## baddeleyite-type HfO2, complex formed by a Cu interstitial and Hf-site Lu, charge +1, spin 1/2, about C1 symmetry, nucleus: Hf with 7 O at 2.05 to 2.24 Å and 1 Cu at 2.55 Å, 2.55 Å from the atom with the most spin
HSE06 hybrid DFT results
Voronoi spin population of the atom: -0.006 electrons
integrated d spin density inside the atomic PAW sphere: -0.005 electrons

## monoclinic ZrO2, Zr-site Mo, charge 0, spin 1, about C1 symmetry, nucleus: Mo with 7 O at 2.02 to 2.21 Å, part of the defect and with the most spin
r²SCAN on HSE06 geometries results
Voronoi spin population of the atom: 1.592 electrons